Calculated properties

We ran r²SCAN on tetragonal Rh6PdHg3Ga6 (P4/mmm) and found that its density is 11.70 g/cc, its decomposition energy ΔEd (compound minus competing phases) is 65 meV/atom, its atomization energy per atom is 3.97 eV atom⁻¹ and its electronic density of states at the Fermi level N(EF) is 0.28 per eV per atom.

When K2TiTe3 (C2/m) is calculated with r²SCAN+rVV10, the density is 4.23 g/cc, the decomposition energy ΔEd (compound minus competing phases) is 52 meV/atom and the atomization energy per atom is 3.40 eV atom⁻¹.

We ran r²SCAN on hexagonal NdNiAl (P-62m) and found that its volume is 19.3 Å³/atom.

When rhombohedral LuRhO3 (R3c) is calculated with r²SCAN, the volume is 11.8 Å³/atom.

We ran r²SCAN on rhombohedral Ti3GaAlC2 (R3m) and found that its magnetic moment per atom is 0.00 μ_B/atom.

We ran r²SCAN+U on the (11-20) surface of CuBe3AlO5 (P63mc) and found that its valence band maximum below the vacuum level is 5.16 eV.

When triclinic CrC16S7F48 (P1) is calculated with G₀W₀@r²SCAN, the calculated minimum direct gap minus fundamental gap from G0W0, excluding exciton binding is 0.00 eV.

When the (100) face of orthorhombic LiSr4BiTe3 (Pnma) is calculated with r²SCAN+rVV10, the specific surface energy is 0.57 J/m2.